DFT results

Compound, Space group, Case, Method, Remark, Result
O diffusion along the Σ13 (510)[001] symmetric tilt grain boundary in bcc W, -, -, r2SCAN, this method missed its lab check, "relative energy of substitutional O, referenced to the most stable O state there 2.00 eV; ΔE(O_i) relative to the most stable O state there 0.00 eV"
MgO, Fm-3m, "B on Mg's site next to Na on Mg's site, charge 0, atom: B with 3 O at 1.40 to 1.43 Å, 2 Mg at 2.43 to 2.44 Å and 1 Na at 2.44 Å, part of the defect", HSE06 ΔSCF on r2SCAN geometries, "such values missed their lab check, which had only other elements", B 1s core-level binding energy shift relative to substitutional B on the Mg site in charge state +1 -0.66 eV
amorphous In-Ga oxide (In:Ga = 2:1), -, "In atom (bonded to 4 O; to 5 O without the defect; 2.75 Å from the defect) at two interstitial H from a split H2 (charge 0; as one H on metal and a hydroxyl; the metals nearest to either H are In at 1.8 Å, Ga at 2.6 Å, In at 2.7 Å, In at 2.7 Å and In at 2.8 Å)", LAK on r2SCAN geometries, "such values missed their lab check, which had only other elements; a learned potential made the glass", quadrupole coupling constant C_Q of ¹¹⁵In -294 MHz
first activated complex in the rupture of the Ge-Si bond of the SiGe model cluster GeH2(SiH3)-SiH3 by the F⁻ anion in aqueous medium, -, "4 further explicit waters, etchant at 1 mol/L, direct path with no adduct; at this point: Ge-F forms, Ge-O forms and Ge-Si breaks", ωB97M-V/SMD//B3LYP-D4, -, charge of the central Ge in Knizia's intrinsic atomic orbital scheme 0.68 e; leaving Si atom charge (IAO) -0.28 e
amorphous Ga2O3 (a-Ga2O3), -, "O atom (neighbours Ga at 1.80 Å (which has 4 O), Ga at 1.87 Å (4 O), Ga at 2.13 Å (6 O)), pristine, quenched model 8, 1 eV broadening, energies calibrated against the measured ZnO peak", r2SCAN with half a core hole, not checked against measurements; a learned potential made the glass, O K-edge absorption intensity at the top of peak 1 of 2 (as a cross section) 0.87 Mb; cross section at the 2nd of 2 maxima in the O K-edge NEXAFS 1.23 Mb
a-InGaZnO (In:Ga:Zn = 2:1:3), -, "O atom (neighbours Zn at 1.94 Å (which has 3 O), Zn at 1.97 Å (3 O), Zn at 2.01 Å (4 O), Zn at 2.06 Å (4 O); 3.24 Å from the defect) at an O vacancy (charge 0; the missing O was bonded to 2 In and 2 Zn; nearest metals In at 1.3 Å, Zn at 2.1 Å, In at 2.4 Å, Zn at 3.1 Å and Zn at 3.1 Å), smeared by 1 eV, energy axis anchored to the peak position measured for ZnO", LAK with a full core hole on r2SCAN geometries, such values missed their lab check; a learned potential made the glass, "O K-edge XANES onset energy at σ = 0.25 Mb 531.83 eV; spectral centroid Ec of the oxygen K-edge absorption in the range 528 to 548 eV 538.28 eV; photon energy of the 1st of 4 absorption maxima at the oxygen K edge 533.1 eV; O K-edge XAS peak position (peak 2 of 4) 535.1 eV; O K-edge absorption peak energy (3rd of 4 peaks) 537.0 eV; E_peak (O K-edge XAS, peak 4 of 4) 541.9 eV"
formation of PtH(SiCl3)Cl2(CO)2 from PtCl2(CO)2 and SiHCl3 by gas-phase oxidative addition, -, -, r2SCAN-D4//ωB97X-D3(BJ), the same calculation in ωB97M-V missed its lab check on transition metals' reaction enthalpies, H(products) − H(reactants) at 298 K 35.9 kJ/mol
clean Ir(111), -, "C atom (in C9H15Pt; bonded to H, 2 C and Pt, and to Ir of the surface; one of 2 alike) of the adsorbed product of the step Pt(MeCp)Me3 → C9H15Pt* + H* (Pt(MeCp)Me3 dissociates at a C-H bond of the ring's methyl), adsorbed at a surface density of 0.98 × 10¹⁴ per cm²", PBEsol ΔSCF on r2SCAN+rVV10 geometries, not checked against measurements; the product may have lower forms, "core-level C 1s binding-energy shift (relative to C bonded to H, 2 C and Pt in gaseous Pt(MeCp)Me3, C-C 1.43 Å, C-Pt 2.33 Å, after adding the adsorbate-free surface's work function) 0.26 eV"
a-InGaZnO (In:Ga:Zn = 1:1:2), -, "Zn atom (with a share of the trapped electrons; neighbours O at 1.97, 2.05 and 2.12 Å; nearest metal In at 2.60 Å; 2.46 Å from the defect) at interstitial H (charge -1; as a hydroxyl; nearest metals Zn at 2.5 Å, Zn at 2.5 Å, Zn at 2.7 Å, Ga at 2.8 Å and In at 3.1 Å)", HSE06 ΔSCF on r2SCAN geometries, "not checked against measurements; a learned potential made the glass; it may ionize in a larger cell; metals trap two of the electrons, and in HSE06 such forms are almost never as stable as charge +1; includes a lasting rearrangement of the glass; without the cell's charged background, about 0.2 eV higher per unit of positive charge", XPS chemical shift ΔEb of the Zn 2p level relative to its mean in the defect-free film -0.61 eV
bare Co(0001), -, "O atom (bonded to C, and to 2 Co of the surface) of intact adsorbed EtCOOH, coverage 1.19 per nm²", r2SCAN ΔSCF on r2SCAN+rVV10 geometries, not checked against measurements, "core-level O 1s binding-energy shift (relative to O bonded to C in gaseous EtCOOH, after adding the adsorbate-free surface's work function) -0.41 eV; initial-state part of the O 1s shift (relative to O bonded to C in gaseous EtCOOH, after adding the adsorbate-free surface's work function) 3.03 eV; final-state (screening) part of the O 1s shift (relative to O bonded to C in gaseous EtCOOH, after adding the adsorbate-free surface's work function) -3.44 eV"
a single Fe adatom on Pt(111), -, -, transition-state theory on RPBE with r2SCAN+rVV10's prefactor, the same calculation in r2SCAN+rVV10 missed its lab check on barriers, hopping rate per path in the easiest direction at 25 °C 1.2e+09 s⁻¹; hopping rate per path in the easiest direction at 100 °C 5.9e+09 s⁻¹; hopping rate per path in the easiest direction at 250 °C 3.7e+10 s⁻¹; hopping rate per path in the easiest direction at 400 °C 1e+11 s⁻¹
AlN, -, "complex formed by Li replacing Al and Mg replacing Al, charge q = -1, electron spin 1, symmetry ≈ Cs", r2SCAN on HSE06 geometries, -, combined contribution of all aluminum atoms to the net spin magnetisation 0.00 electrons; combined contribution of all lithium atoms to the net spin magnetisation 0.06 electrons; combined contribution of all magnesium atoms to the net spin magnetisation 0.00 electrons; combined contribution of all nitrogen atoms to the net spin magnetisation 1.94 electrons
a-InGaZnO (In:Ga:Zn = 5:1:3), -, "Zn atom (bonded to 4 O at 1.91 to 2.12 Å), quenched sample no. 6, free of defects", r2SCAN with semicore states, such values missed their lab check; a learned potential made the glass, ⁶⁷Zn quadrupole coupling constant (C_Q) 26.1 MHz
Ru atom migration along the coincidence-matched Rh(111)/TiN(111) heterointerface with N-terminated TiN, -, "periodic interface cell with 16:13 surface cells, 13.9° between the lattices, TiN strain -0.4% × -0.4%", r2SCAN, this method missed its lab check; an idealized interface; not relaxed in its magnetic state, "change in diffusion activation energy from bulk to boundary (direction of lowest activation energy) -1.52 eV; minimum Qgb plus segregation energy, relative to lattice diffusion -1.64 eV"
fifth intermediate in the aqueous cleavage of the Ge-N bond of GeF3-NHGe(OH)3 (a cluster model of the oxidised surface of a nitride of Ge) by H2O2 (keeping its O-O bond), -, "3 further explicit waters, etchant at 1 mol/L, associative path; at this point: adduct", ωB97M-V/SMD//B3LYP-D4, -, Wiberg bond order between the central Ge and the leaving N 0.46; charge of the central Ge in Knizia's intrinsic atomic orbital scheme 1.79 e; leaving N atom charge (IAO) -0.89 e
hafnon (HfSiO4), -, "complex formed by N replacing O and N replacing O, charge +1, spin 1/2, about C1 symmetry, nucleus: Si with 3 O at 1.60 to 1.61 Å and 1 N at 1.78 Å, 1.78 Å from the atom with the most spin", DD-PBE0 on HSE06 geometries, "a lower, rearranged state exists", Voronoi spin population of the atom 0.010 electrons